Computed values

Crystal; Space group; Case; Method; Remark; Result
tetragonal Mn4Pd5Ag; P4/mmm; Fe incorporated on the Mn sublattice (next to 1 Ag, 5 Mn and 8 Pd), 25% Fe doping; DFT (LDA); not the ground state; "D(E) averaged from about 0.4 eV below to about 0.4 eV above E_F 0.678 states/eV per atom; spin polarization ratio near the Fermi energy -51.25 %; net magnetic moment of the simulation cell (spin only) 16.69 μ_B; largest local magnetic moment (spin contribution) 3.827 μ_B"
cubic ZrAgZn2; Fm-3m; Mg incorporated on the Zn sublattice, 1 in every 16 substituted; r2SCAN+SOC; -; D(E) averaged from about 0.4 eV below to about 0.4 eV above E_F 0.398 states/eV per atom
rhombohedral Co3Zn2Ge2; R-3m; Pd incorporated on the Co sublattice (11-fold site), 1 in every 12 substituted; DFT (PBEsol); -; D(E) averaged from about 0.4 eV below to about 0.4 eV above E_F 0.648 states/eV per atom
Sc2Cu2Bi; P4/mbm; neutral Cu vacancy, 30-atom cell; vdW-DF-cx; -; D(E) averaged from about 0.4 eV below to about 0.4 eV above E_F 0.626 states/eV per atom
cubic IrCo2Ga; F-43m; Au incorporated on the Co sublattice (next to 4 Co and 4 Ir), 1 in every 16 substituted; DFT (LDA); -; "D(E) averaged from about 0.4 eV below to about 0.4 eV above E_F 1.205 states/eV per atom; spin polarization ratio near the Fermi energy -58.53 %; net magnetic moment of the simulation cell (spin only) 22.79 μ_B; largest local magnetic moment (spin contribution) 1.629 μ_B"
orthorhombic Ba4AgZn3; Pmm2; neutral Ag vacancy, calculated in a cell of 32 atoms; HISS; -; D(E) averaged from about 0.4 eV below to about 0.4 eV above E_F 0.834 states/eV per atom
tetragonal Y2PdGa; P4/mmm; Al incorporated on the Ga sublattice, 1 in every 8 substituted; r2SCAN+SOC; -; D(E) averaged from about 0.4 eV below to about 0.4 eV above E_F 0.543 states/eV per atom
tetragonal V2Pd3; I4/mmm; Pt incorporated on the Pd sublattice (next to 4 Pd and 8 V), 1 in every 15 substituted; DFT (r2SCAN); -; D(E) averaged from about 0.4 eV below to about 0.4 eV above E_F 0.914 states/eV per atom